Computed values

We ran r2SCAN on BaGe3Rh6Si (P-6m2, hexagonal) and found that its unscreened Drude plasma frequency ħω_p is 3.09 eV, its minimum unscreened ħω_p over polarizations is 3.01 eV, its lowest plasmon energy is 17.43 eV, its solar energy absorption of an opaque layer is 44 %, its visible light transmittance of a 10 nm film is 22 % and its width of the photon-energy range with hyperbolic dispersion is 0.00 eV.
We ran r2SCAN on wurtzstannite Cu2GeMnS4 and found that its stiffness coefficient c44 is 25.8 GPa, its stiffness coefficient c55 is 25.0 GPa and its stiffness coefficient c66 is 26.8 GPa.
We ran r2SCAN on CHf4NSn2 (P-3m1, trigonal) and found that its imaginary dielectric function ε_2 (interband only) at 0.5 eV is 53, its imaginary dielectric function ε_2 (interband only) at 0.75 eV is 32, its imaginary dielectric function ε_2 (interband only) at 1 eV is 30, its imaginary dielectric function ε_2 (interband only) at 1.25 eV is 24, its imaginary dielectric function ε_2 (interband only) at 1.5 eV is 18 and its imaginary dielectric function ε_2 (interband only) at 2 eV is 16.
We ran r2SCAN on Al2HfRu3 (P4/mmm, tetragonal) and found that its cell volume per atom is 14.5 A^3/atom.
When I4K (P1, triclinic) is calculated with r²SCAN+rVV10, the C_abs/V of a small sphere in water (400–700 nm) is 23 μm²/μm³ and the C_abs/V of a small sphere in water (700–1350 nm) is 14 μm²/μm³.
We ran r²SCAN+U+rVV10 on BaBr8Co2Cs (P-1, triclinic) and found that its average Bader volume of Cs is 39.6 Å³, its average Bader volume of Ba is 28.9 Å³, its average Bader volume of Co is 13.8 Å³ and its average Bader volume of Br is 40.6 Å³.
We ran r2SCAN on AgInSnZr (Pmmm, orthorhombic) and found that its minimum silver–indium bond distance d_min is 3.03 angstrom and its minimum zirconium–tin bond distance d_min is 3.03 angstrom.
We ran r²SCAN+rVV10 on AuRb2Se4Ta (Fddd, orthorhombic) and found that its mean atoms-in-molecules (AIM) charge on Rb is 0.82 e, its mean atoms-in-molecules (AIM) charge on Au is -0.13 e, its mean atoms-in-molecules (AIM) charge on Ta is 1.77 e and its mean atoms-in-molecules (AIM) charge on Se is -0.82 e.
We ran r²SCAN+rVV10 on Y2AsTe (P63/mmc) and found that its formation energy per atom is -1.79 eV atom⁻¹.
We ran r2SCAN on BaIrZn3 (Pm-3m) and found that its C_abs/V of a small sphere in water (400–700 nm) is 13 μm²/μm³ and its C_abs/V of a small sphere in water (700–1350 nm) is 18 μm²/μm³.
We ran r2SCAN on Ga2NbV (P4/mmm, tetragonal) and found that its product of resistivity and electron mean free path along the least favourable axis is 20.3 ×10⁻¹⁶ Ω m².
When La6Ge2TeSe3 (C2/m) is calculated with r²SCAN+rVV10, the plasma frequency ω_p is 3.15 eV, the rms electron group velocity at E_F is 5.78 ×10⁵ m/s, the electrical resistivity times electron MFP is 29.3 ×10⁻¹⁶ Ω m², the smallest principal plasma frequency is 2.97 eV, the Drude plasma energy (maximum over directions) is 3.28 eV and the ρλ along the most favorable axis is 27.4 ×10⁻¹⁶ Ω m².